compound & space group & case & functional & lowest zone-center optical phonon frequency (negative if imaginary) [cm-1] \\
\hline
Zn2HgMg2Te5 & R3m & at p = 0.5 GPa & PET-OMAD-S (machine-learned potential) & 14.82 \\